DFT results

Task: estimate the r2SCAN+rVV10 result for MnFe8Pt2Pd [Amm2, No. 38] (under +6.75% shear between [001] and [010]) (remark: not the ground state; doubtful: the cells may differ in a second way, such as a distortion that only some of them made, so their differences needn't come from the stated change).
Answer: N(E) within ~0.4 eV of E_F 0.667 states/eV per atom

Q: What does mBEEF give for Bi2Ta2O7 [Fd-3m, No. 227]?
A: The N(E) within ~0.4 eV of E_F is 0.554 states/eV per atom.

Q: What does BEEF-vdW give for IrRh3Al12 [Imm2, No. 44] (under +5.4% shear between [100] and [001])?
A: The N(E) within ~0.4 eV of E_F is 0.223 states/eV per atom, the strain-induced change in total energy is 4.645 meV atom⁻¹ and the shear stress τ is 1.919 GPa.

Task: estimate the r2SCAN result for Zr4Ni5Ag3Sn4 [P-43m, No. 215].
Answer: N(E) within ~0.4 eV of E_F 0.352 states/eV per atom

Task: estimate the HSE06 result for Sn2GeC5 [Imm2, No. 44].
Answer: N(E) within ~0.4 eV of E_F 0.177 states/eV per atom

Q: What does r2SCAN+D3(BJ) give for ZrTi4Se10 [P-3m1] (at 3 GPa)?
A: The N(E) within ~0.4 eV of E_F is 0.298 states/eV per atom.

Task: estimate the HSE06 result for La4Ge2SSe [Imma, No. 74] (Imma chemical order, 62% hetero-pairs) (remark: doubtful).
Answer: N(E) within ~0.4 eV of E_F 0.232 states/eV per atom

Task: estimate the r2SCAN result for Ta5Fe [Cmmm, No. 65] (ferromagnetic (010) planes stacked antiferromagnetically).
Answer: N(E) within ~0.4 eV of E_F 0.986 states/eV per atom, largest atomic spin magnetic moment 1.757 Bohr magnetons and total energy with respect to the ferromagnetically initialised solution -17.64 meV per Fe atom

Q: What does r2SCAN give for Y4Pt4GaSn [P4/mnc, No. 128]?
A: The N(E) within ~0.4 eV of E_F is 0.518 states/eV per atom and the relative energy E_rel (reference: P4/m ordering) is -4.089 meV atom⁻¹.

Q: What does TASK give for ordered Co2Si0.5Ge0.5 [Pmn21, No. 31] (using the Ru4SiGe cell parameters)?
A: The N(E) within ~0.4 eV of E_F is 0.861 states/eV per atom, the spin polarization ratio near the Fermi energy is -63.58 % and the largest atomic spin magnetic moment is 1.828 Bohr magnetons.

Q: What does vdW-DF-cx give for VCoSi [Pnma, No. 62] (under +5.4% shear between [100] and [010])?
A: The N(E) within ~0.4 eV of E_F is 0.739 states/eV per atom.

Q: What does PBEsol give for ordered NbMo2.5W2.5 [P2/c, No. 13]?
A: The N(E) within ~0.4 eV of E_F is 0.494 states/eV per atom.